Calculated properties

## SiHN(CH₃)₂* dissociation to SiN(CH₃)₂* + H* at the (321) surface of molybdenum
r2SCAN+rVV10//rev-vdW-DF2 results
remark: not checked against measurements
reaction energy relative to isolated adsorbed species, without coadsorbate interactions: -0.65 eV

## interstitially O-doped (131) twin boundary of C54-TiSi₂, solute density 1.37 per nm², axis labels chosen so that a < b < c
r2SCAN meta-GGA results
remark: not checked against measurements
lowest segregation energy relative to the same kind of site in bulk TiSi₂ (negative if bound): -1.13 eV

## isolated slab with 6 metal-atom layers built from bulk antipolar Pbca HfO₂ in the (100) orientation, reference cell for hkl: 10.0 × 5.2 × 5.0 Å, adsorbate loading per face: 3 H₂O per 26 Å²
HSE06 on r2SCAN+rVV10 geometries results
remark: not checked against measurements; some molecules are loosely bound and turn easily; sensitive to the arrangement of H; the k-mesh can miss a band edge
depth of the bulk conduction band minimum below the mean vacuum level of the two faces: 2.62 eV

## V_O filled by one H in amorphous In-Sn-O, In:Sn = 9:1, Sn–H–In bridge in charge state +1, Sn–H 1.81 Å, H–In 2.25 Å, min. H···O separation 2.54 Å
r2SCAN meta-GGA results
remark: a learned potential made the glass; this method's wavenumbers just missed their lab check
highest harmonic vibrational frequency of H: 1485 cm⁻¹
Bader charge of H: -0.44 e

## gaseous Co(MeCp)⁺, quartet, cation of: (methylcyclopentadienyl)cobalt
ωB97M-V//ωB97X-D3(BJ) results
remark: the doublet is spin-contaminated, so the true gap may differ much
change in electronic energy from quartet to doublet: 0.41 eV

## Si(001) 2x1 (rest of the surface covered with Cl), reaction C2H4(g) → C2H4* (addition to dangling bonds; one C atom bonds to each site) at the two atoms of one dimer (bare Si and bare Si), computational cell spanning 2.36 nm^2
transition-state theory on HSE06-D3(BJ)//r2SCAN+rVV10 with a ωB97M-V cluster correction results
remark: r2SCAN+rVV10 missed its lab check on barriers
log10 surface reaction rate constant (s⁻¹, from the adsorbed state, 400 °C): 11.3
log10 surface reaction rate constant (s⁻¹, from the adsorbed state, 600 °C): 11.5
log10 surface reaction rate constant (s⁻¹, from the adsorbed state, 800 °C): 11.7
log10 surface reaction rate constant (s⁻¹, from the adsorbed state, 1000 °C): 11.8

## bare TiN(100) vs. amorphous SiO₂ (4.1 OH nm⁻²), initial uptake of tricarbonyl(1,3-cyclohexadiene)ruthenium after the inhibitor acetic acid (100 Pa; a full layer wherever it stays), p_precursor = 10 Pa
transition-state theory on optB88-vdW//r2SCAN+rVV10 (no better than guessing on published processes) results
remark: r2SCAN+rVV10 missed its lab check on sticking probabilities; first steps on ideal surfaces, not a film's selectivity; one patch of a glass that a learned potential made; the slab has a lower form; this approach missed its lab check on selectivity; uptake on TiN(100) may be too low
orders of magnitude in uptake-rate ratio, TiN(100) over SiO₂, at 150 °C: -30.5

## adsorbed SiI₄ on clean NiAl(110), coverage 1.08 per nm², reacted: split into Si (on Al and Ni) and 4 × I (on Al and Ni), 4 I-Si bonds opened
rev-vdW-DF2 results
remark: the same calculation in r2SCAN+rVV10 missed its lab check; other products may be lower
reactive adsorption energy E_ads vs. gas-phase adsorbate (more negative = stronger binding): -3.38 eV

## tetragonal-phase (P4mm) BaTiO₃(001) with SrO-terminated SrRuO₃(001) top and bottom contacts shorted together, abrupt interfaces, cubic perovskite SrRuO₃ strained to match a single-domain, TiO₂-terminated film of 17 cation planes, biaxial film strain -2.2%, planes numbered from the film face carrying negative bound charge
r2SCAN+rVV10 results
remark: not checked against measurements
average cation Bader charge in cation layer 13: 2.28 e
average cation Bader charge in cation layer 14: 1.56 e
average cation Bader charge in cation layer 15: 2.28 e
average cation Bader charge in cation layer 16: 1.56 e
average cation Bader charge in cation layer 17: 2.28 e

## AgSbTe2 (R-3m), r2SCAN structure
r2SCAN + SOC + Boltzmann transport with a constant mean free path results
remark: not checked against measurements; without dispersion, so weakly bound layers or chains may lie too far apart; the lattice has imaginary phonons at 295 K in one or more functionals
transverse orbital magnetoresistance Δρ/ρ at Bλ = 100 T nm (averaged over three axes): 3.9 %
transverse orbital magnetoresistance Δρ/ρ at Bλ = 1000 T nm (averaged over three axes): 200 %
longitudinal orbital magnetoresistance Δρ/ρ at Bℓ = 100 T nm, averaged over three axes: 1.8 %
longitudinal orbital magnetoresistance Δρ/ρ at Bℓ = 1000 T nm, averaged over three axes: 40 %

## H-adatom-decorated Ti_Mo in isolated 1L 2H-MoS₂
rev-vdW-DF2 results
remark: the same atoms are lower as another defect; such values missed their lab check
donor level (+/0) above E_v: -0.19 eV
donor level (+/0) below E_c: 1.92 eV
CTL (+1/0) w.r.t. vacuum: -6.35 eV
acceptor level (0/−) above E_v: 0.68 eV
acceptor level (0/−) below E_c: 1.05 eV
CTL (0/-1) w.r.t. vacuum: -5.48 eV

## IrAl (Pm-3m), free-standing 2.33 nm thick (110) film, 11 atomic layers, 300 K, current along [1-10]
PBEsol on rescaled r2SCAN geometries results
remark: not checked against measurements
width-normalised Sharvin conductance G_Sh/W: 8.18 G₀/nm
ballistic electrical conductance divided by cross-section area: 0.272 ×10¹⁵ S/m²
per-area ballistic conductance ratio (G/A)/(G/A)_bulk: 0.849
σ/σ_bulk in the constant relaxation time approximation with τ = τ_bulk: 0.672

## Na-for-Cu substitution in amorphous Cu₅₀Ta₅₀, averaged over the different sites
r2SCAN meta-GGA results
remark: not checked against measurements; a learned potential made the glass; only 1 site gave a value; sites were chosen for an easy hop of the host's atom
hopping barrier to a neighbouring vacant Cu site: 0.48 eV

## La/Cl co-substituted polar orthorhombic ZrO₂, La at 3.12% of the cation sublattice and Cl at 1.56% of the anion sublattice, no applied stress, one SQS realization with cell contents Zr₃₁LaO₆₃Cl
DFT-LDA results
remark: not checked against measurements
average high-frequency dielectric constant ε_∞: 5.52

## chd adsorbed on Ru(0001) precovered with 1.9 (EtCp) per nm², 1.59 nm² cell, chd: 1,3-cyclohexadiene
rev-vdW-DF2 results
smallest bond length between C of the adsorbate and Ru of the surface: 2.17 angstrom
smallest bond length between H of the adsorbate and Ru of the surface: 1.92 angstrom
longest carbon-carbon bond length in the adsorbate: 1.53 angstrom
adsorbate C–H bond length: 1.15 angstrom

## a-SiO₂ surface at a coverage of 4.1 F nm⁻², etch step (*O)SiF3 + HF(g) + NH3(g) → *OH + NH3(g) + SiF4(g) (HF breaking the last Si-O back bond, with NH3 as the proton's relay; once the site has reacted with 1 HF), Si site, reactant r(Si-F) = 1.56, 1.57, 1.57 Å and r(Si-O) = 1.61 Å, rupture of the 1.61 Å bond, A_cell = 1.45 nm²
HSE06-D3(BJ)//r2SCAN+rVV10 with a ωB97M-V cluster correction results
remark: not checked against measurements; a lower adsorbed state, with the proton already passed, may exist; one patch of a glass that a learned potential made; one site of one small amorphous model; the surface is metastable, as it has a lower form
co-adsorption energy of the two reactant molecules (negative if bound): -1.14 eV

## single gas-phase pair of neutral V atoms, lowest state found, V(r)/(Z_1Z_2e²/4πε_0r)
scalar-relativistic r2SCAN results
remark: not checked against measurements
screening function at r = 0.5 Å: 0.0656
screening function at r = 0.6 Å: 0.0415
screening function at r = 0.7 Å: 0.0257

## amorphous InGaZnO4 (cooled at 3 K/ps), In atom (bonded to 5 O; to 6 O without the defect; 2.42 Å from the defect) at an O vacancy (charge +2; the missing O was bonded to 2 In, 1 Ga and 1 Zn; nearest metals Zn at 2.0 Å, In at 2.4 Å, Ga at 2.6 Å, In at 2.8 Å and Zn at 3.2 Å)
r2SCAN meta-GGA results
remark: not checked against measurements; a learned potential made the glass; without the cell's charged background, about 0.2 eV higher per unit of positive charge; with the core hole its sign may differ
initial-state chemical shift of the In 1s binding energy from its mean in the defect-free film: 0.06 eV
defect-induced initial-state shift in the In 1s binding energy of the same atom: 0.30 eV

## C (Fd-3m), Sb on C's site, net spin 0 μB at charge +1 and 1 μB at charge 0
HISS results
remark: such values missed their lab check
vertical absorption energy for exciting an electron from the defect at charge 0 to the conduction band: 0.52 eV
vertical luminescence energy for valence-band hole capture, initial defect charge 0: 5.50 eV

## isolated neutral Cd–Lu diatomic system, head-on approach along the lowest potential curve found, at the stated c.m. energy
scalar-relativistic ωB97M-V results
remark: not checked against measurements
minimum approach distance at an energy of 1000 eV: 0.724 angstrom
minimum approach distance at an energy of 3000 eV: 0.533 angstrom

## amorphous Si3N4 with 4.3 NH2 and 4.3 NH per nm², reaction N-H* + HfCp2Cl2 → N-Hf(C5H5)2Cl* + HCl (HfCp2Cl2 = dichlorobis(cyclopentadienyl)hafnium), 1.16 nm² cell, gas at 10 Pa
transition-state theory on ωB97M-V//r2SCAN+rVV10 results
remark: r2SCAN+rVV10 missed its lab check on sticking probabilities; its edge-sharing tetrahedra may be unusually reactive; one patch of a glass that a learned potential made; the adsorbed by-product has given its proton to another atom; the slab has a lower form
lg(k_rev/s⁻¹), T = 250 °C: 6.1

## reactant complex for gas-phase oxidative addition of NH₃ to W(CO)₅ to give WH(NH₂)(CO)₅, spin multiplicity 1
ωB97M-V//ωB97X-D3(BJ) results
remark: not checked against measurements
H(298 K) − ΣH(free reactants, 298 K): -132.6 kJ mol⁻¹

## gas-phase reaction SiF3CH3 → SiF2CH2 + HF
ωB97M-V//PBE0-D3(BJ) results
remark: not checked against measurements
ΔH_298K of reaction: 429.8 kJ mol⁻¹

## gas-phase reaction Zn(NEtMe)2 → Zn(NHMe)(NEtMe) + C2H4
PBE0-D3(BJ) results
imaginary frequency of the transition state (absolute value): 1100 cm⁻¹
R_TS(C-H) for bond breaking: 1.690 angstrom
R_TS(N-C) for bond breaking: 1.549 angstrom
interatomic distance between nitrogen and hydrogen in the transition state, for the bond that forms: 1.155 angstrom